Computed values

## La1 Li1 O2 (space group P2_1/c), at 300 K
r2SCAN results
phonon thermal conductivity: 2.6 W/(m K)
isotopically pure lattice thermal conductivity: 2.7 W/(m K)
phonon thermal conductivity for a grain size of 100 nm: 2.1 W/(m K)
lattice component of thermal diffusivity: 1.0 mm²/s
constant-volume volumetric heat capacity ρc_v: 2.60 MJ/(m³ K)
heat-capacity-weighted phonon–phonon linewidth in per cent of frequency: 6.5

## Cr5 Cs1 Se8 (space group C2/m), at 600 K
r2SCAN results
a-axis phonon thermal conductivity κph: 1.3 W/(m K)
κph ∥ b: 2.8 W/(m K)
lattice thermal conductivity κl in the c direction: 1.0 W/(m K)

## Cr1 Mo1 Se4 (space group P-6m2), at 300 K
r2SCAN+rVV10 results
remark: metallic, and in good metals electrons carry most of the heat; the lattice part leaves out scattering by electrons, so may be too high
a-axis phonon thermal conductivity κph: 40 W/(m K)
κph ∥ b: 40 W/(m K)
lattice thermal conductivity κl in the c direction: 1.1 W/(m K)

## GaMoO3 (space group C2/c), at 300 K
r2SCAN+U results
a-axis phonon thermal conductivity κph: 15 W/(m K)
κph ∥ b: 12 W/(m K)
lattice thermal conductivity κl in the c direction: 17 W/(m K)